Simulation summary

Calculations on [Ga(C₆H₁₂NO₄)(H₂O)₂]²⁺ in aqueous solution (octahedral, singlet, ligand bound by 2 alcohol OH, 1 amine N and 1 carboxyl O, protonated at coordinated alcohol O ×2; ligand, in any protonation state: bicinate) with B3LYP-D4/C-PCM with 12 explicit outer waters yield a mean coordination bond length ⟨Ga–O(carboxyl)⟩ of 1.966 Å, a mean bond length from Ga to the ligand's alcohol OH of 2.027 Å, an average bond distance between Ga and the amine N of the ligand of 2.115 Å, a mean Ga–O(water) bond distance of 1.961 Å, a no. of H-bonds donated to outer H₂O of 6 and a nHB accepted from outer-shell waters of 2.